First-principles data

Crystal & Case & Functional & Remark & Result \\
\hline
SiH2(NEt2)2 adsorbed on Si(111), with one Cl on each top Si atom & undissociated, 0.65 molecules/nm² & r²SCAN+rVV10 & not checked against measurements; the gap nearly closes, so it's sensitive to the cell and method & E_ads (negative for stable adsorption) -0.56 eV \\
Cl adatom on Ir-precovered (19.1 per nm²), Si-terminated IrSi(011) (axes b < a < c) & simulation cell of 1.57 nm² in the surface plane & optB88-vdW//rev-vdW-DF2 & the same calculation in rev-vdW-DF2 missed its lab check on clean surfaces & adsorption energy (negative values indicate binding) -3.35 eV; coverage-induced change in adsorption energy from the clean surface (positive if weaker) 0.25 eV \\
Co(tmeda)Cl2 adsorbed on Co/Si-terminated CoSi(100) precovered with 10.2 H per nm² & 1.56 nm² cell, tmeda: tetramethylethylenediamine & optB88-vdW//rev-vdW-DF2 & the same calculation in rev-vdW-DF2 missed its lab check on clean surfaces & adsorption energy (negative values indicate binding) -1.36 eV; coverage-induced change in adsorption energy from the clean surface (positive if weaker) 2.30 eV \\
Mo(110) with adsorbed WOCl4 and no other surface species or termination layer & undissociated, 0.89 molecules/nm² & rev-vdW-DF2 & the same calculation in r2SCAN+rVV10 missed its lab check; partly dissociated, with a bond stretched by over 18%; at best metastable, as a reacted form is lower in r2SCAN+rVV10 & E_ads (negative for stable adsorption) -5.05 eV \\
H2 adsorbed at the fluorinated (10-10) face of wurtzite ZnO, 11.9 F per square nanometre & undissociated, 0.75 molecules/nm² & ωB97M-V//r²SCAN+rVV10 & not checked against measurements; the surface is metastable, as it has a lower form & E_ads (negative for stable adsorption) -0.10 eV \\
C2H4 adsorbed on GaN(0001), with NH2 on three in four of the top Ga atoms and NH3 on the rest & coverage 0.95 per nm², intact & HSE06-D3//r²SCAN+rVV10 & not checked against measurements; the slab has an unscreened polarization field & E_ads (negative for stable adsorption) -0.24 eV \\
SiH3CH3 adsorbed on Si-terminated MnP-type RhSi(011) (axes b < a < c) precovered with 4.4 CH2CHCH2 per nm² & simulation cell of 1.58 nm² in the surface plane & optB88-vdW//rev-vdW-DF2 & the same calculation in rev-vdW-DF2 missed its lab check on clean surfaces & adsorption energy (negative values indicate binding) -0.41 eV \\
CH3CH2I adsorbed on Rh(111) already carrying 6.0 Cl adatoms per square nanometre & simulation cell of 1.01 nm² in the surface plane & rev-vdW-DF2 & this method missed its lab check on clean surfaces & adsorption energy (negative values indicate binding) -1.02 eV; coverage-induced change in adsorption energy from the clean surface (positive if weaker) 0.31 eV \\
CF2 adsorbed on fluorinated rutile GeO2(110) with 5.6 terminal and 5.6 bridging F per nm² & undissociated, 0.93 molecules/nm² & r²SCAN+rVV10 & not checked against measurements; depends on the slab's thickness; at best metastable, as a reacted form is lower in r2SCAN+rVV10 & E_ads (negative for stable adsorption) -0.29 eV \\
atomic Cl adsorbed on Si-terminated CoSi2(111) precovered with 10.8 H per nm² & 1.12 nm² cell & rev-vdW-DF2 & this method missed its lab check on clean surfaces & adsorption energy (negative values indicate binding) -3.57 eV; coverage-induced change in adsorption energy from the clean surface (positive if weaker) -0.35 eV \\
Ru(CO)4 adsorbed on Ru(0001) precovered with 5.9 O per nm² & 1.02 nm² cell & r²SCAN+rVV10//rev-vdW-DF2 & the same calculation in rev-vdW-DF2 missed its lab check on clean surfaces & adsorption energy (negative values indicate binding) -3.55 eV \\
Zr(NMe2)4 adsorbed on hydroxylated β-Ga2O3(010), with 5.8 terminal OH and 5.8 bridging OH per nm² & undissociated, 0.73 molecules/nm² & ωB97M-V//r²SCAN+rVV10 & not checked against measurements; at best metastable, as a reacted form is lower in r2SCAN+rVV10 & E_ads (negative for stable adsorption) -1.97 eV \\
Si3H8 adsorbed on Ru/Si-terminated CsCl-type RuSi(110) precovered with 3.1 PF3 per nm² & simulation cell of 0.97 nm² in the surface plane & rev-vdW-DF2 & this method missed its lab check on clean surfaces; an adsorbate has partly split; it may split as it lands & adsorption energy (negative values indicate binding) -2.29 eV; coverage-induced change in adsorption energy from the clean surface (positive if weaker) 1.58 eV \\
Ni(dmap)2 adsorbed on Al/Ni-terminated NiAl(110) precovered with 2.4 CH3 per nm² & 1.64 nm² cell, dmap: 1-dimethylamino-2-propoxide & optB88-vdW//rev-vdW-DF2 & the same calculation in rev-vdW-DF2 missed its lab check on clean surfaces & adsorption energy (negative values indicate binding) -2.15 eV; coverage-induced change in adsorption energy from the clean surface (positive if weaker) 0.19 eV \\
atomic N adsorbed on the clean IrO2(110) surface & adsorbate loading of 0.83 per nm² & RPBE & the same calculation in r2SCAN+rVV10 missed its lab check; the thin slab distorts; at best metastable, as a reacted form is lower in r2SCAN+rVV10; a bond of the surface opens & E_ads (negative for stable adsorption) -3.80 eV; adsorption energy with respect to 1/2 N2(g) 1.26 eV \\
Ti(CH3)Cl3 adsorbed on the Si-terminated C54-TiSi2(111) surface precovered with 8.8 Si atoms/nm² & simulation cell of 1.36 nm² in the surface plane & r²SCAN+rVV10//rev-vdW-DF2 & the same calculation in rev-vdW-DF2 missed its lab check on clean surfaces & adsorption energy (negative values indicate binding) -0.49 eV \\
acetylacetone (enol) adsorbed on amorphous Si3N4 with 4.3 F and 4.3 NH per nm² & undissociated, 0.86 molecules/nm² & rev-vdW-DF2//r²SCAN+rVV10 & not checked against measurements; one small patch, and a learned potential made the glass; the surface is metastable, as it has a lower form & E_ads (negative for stable adsorption) -0.75 eV \\
acetylacetone (enol) adsorbed on AlN(0001), with OH on three in four of the top Al atoms and H2O on the rest & undissociated, 1.00 molecules/nm² & HSE06-D3//r²SCAN+rVV10 & not checked against measurements; the slab has an unscreened polarization field; the surface is metastable, as it has a lower form & E_ads (negative for stable adsorption) -0.66 eV \\
Hf(NMe2)4 adsorbed on hydroxylated monoclinic ZrO2(001), with 7.5 bridging OH per nm² & undissociated, 0.93 molecules/nm² & rev-vdW-DF2//r²SCAN+rVV10 & not checked against measurements; at best metastable, as a reacted form is lower in r2SCAN+rVV10 & E_ads (negative for stable adsorption) -1.67 eV \\
GaEt3 adsorbed on amorphous Al2O3 with 7.2 F per nm² & undissociated, 0.90 molecules/nm² & RPBE-D3//r²SCAN+rVV10 & not checked against measurements; one small patch, and a learned potential made the glass; the surface is metastable, as it has a lower form; a bond of the surface opens & E_ads (negative for stable adsorption) -0.96 eV \\
HfCp(NMe2)3 adsorbed on Ge(100)-(2×1), with one OH and one H on each dimer, and every OH on the same side of the row & undissociated, 0.78 molecules/nm² & r²SCAN+rVV10 & not checked against measurements; partly dissociated, with a bond stretched by over 18%; at best metastable, as a reacted form is lower in r2SCAN+rVV10 & E_ads (negative for stable adsorption) -1.04 eV \\
SiH2(NEt2)2 adsorbed on fluorinated bixbyite In2O3(111), with 3.4 bridging F per nm² & undissociated, 0.56 molecules/nm² & HSE06-D3//r²SCAN+rVV10 & not checked against measurements; at best metastable, as a reacted form is lower in r2SCAN+rVV10; a bond of the surface opens & E_ads (negative for stable adsorption) -2.03 eV \\
AlFI2* on Al-terminated Ni2Al3(10-11) & - & optB88-vdW//rev-vdW-DF2 & the same calculation in rev-vdW-DF2 missed its lab check & adsorption energy (negative values indicate binding) -2.87 eV; formation energy referenced to solid Al and gas-phase HF, HI and H2 -6.18 eV \\
CH3N(CH3)CH2C(CH3)O on Si-precovered (15.3 nm⁻²) Ni-terminated δ-Ni2Si(100), b<a<c & simulation cell of 1.05 nm² in the surface plane & rev-vdW-DF2 & this method missed its lab check on clean surfaces; the surface itself rearranges & adsorption energy (negative values indicate binding) -2.32 eV; coverage-induced change in adsorption energy from the clean surface (positive if weaker) -0.30 eV \\
PH3* on the Si-terminated hexagonal MoSi2(10-11) surface & - & r²SCAN+rVV10//rev-vdW-DF2 & the same calculation in rev-vdW-DF2 missed its lab check & adsorption energy (negative values indicate binding) -1.13 eV \\
CH3C(CH2)CH3 adsorbed on Al/Cu-terminated η2-CuAl (001) (b < c < a axis convention) & - & RPBE//rev-vdW-DF2 & the same calculation in rev-vdW-DF2 missed its lab check & adsorption energy (negative values indicate binding) -0.22 eV; formation energy relative to CH4(g) and H2(g) 3.46 eV \\
EtOH adsorbed on GaAs(100)-(2×2), ending in As-S pairs & undissociated, 0.78 molecules/nm² & rev-vdW-DF2//r²SCAN+rVV10 & not checked against measurements & E_ads (negative for stable adsorption) -0.55 eV \\
AlI(ads) on (Al,Co)-terminated CoAl(110) with P preadsorbed at 5.5 nm⁻² & simulation cell of 0.91 nm² in the surface plane & optB88-vdW//rev-vdW-DF2 & the same calculation in rev-vdW-DF2 missed its lab check on clean surfaces; the program warned about an electronic state & adsorption energy (negative values indicate binding) -2.86 eV; coverage-induced change in adsorption energy from the clean surface (positive if weaker) 0.14 eV \\
F adatom on Al/Rh-terminated RhAl(110) pre-dosed with Al at 15.8 nm⁻² & simulation cell of 1.01 nm² in the surface plane & optB88-vdW//rev-vdW-DF2 & the same calculation in rev-vdW-DF2 missed its lab check on clean surfaces; the surface itself rearranges & adsorption energy (negative values indicate binding) -5.75 eV; coverage-induced change in adsorption energy from the clean surface (positive if weaker) -0.99 eV \\
Si2Cl6 adsorbed on the clean m-HfO2(001) surface & undissociated, 0.95 molecules/nm² & rev-vdW-DF2//r²SCAN+rVV10 & not checked against measurements; the surface is metastable, as it has a lower form; at best metastable, as a reacted form is lower in r2SCAN+rVV10 & E_ads (negative for stable adsorption) -2.45 eV \\
adsorbed IrH(PF3)4 on Ir(111) with preadsorbed NH at 5.6 per nm² & simulation cell of 1.61 nm² in the surface plane & optB88-vdW//rev-vdW-DF2 & the same calculation in rev-vdW-DF2 missed its lab check on clean surfaces; the layer has a lower arrangement that the search missed; the search may have missed a lower arrangement of the layer & adsorption energy (negative values indicate binding) -1.03 eV \\
HN(CH3)2 adsorbed on the Pt(111) surface & - & r²SCAN+rVV10//rev-vdW-DF2 & the same calculation in rev-vdW-DF2 missed its lab check & adsorption energy (negative values indicate binding) -1.76 eV; formation energy w.r.t. CH4(g) + NH3(g) + H2(g) 0.36 eV \\